Simulation summary

interstitial O near the interface of Al2O3 on As-terminated In0.5Ga0.5As(001), 8.6 Å into the In0.5Ga0.5As from interface 1, the upper As-terminated (001) face of In0.5Ga0.5As against Al2O3, bonded to 1 As + 1 Ga at charge 0, bonded to 2 Ga + 2 In at charge -2 by HSE06 (remark: one site in one model; shallow levels aren't counted) => stable charge from the valence band maximum to the conduction band minimum of In$_{0.5}$Ga$_{0.5}$As 0.00 e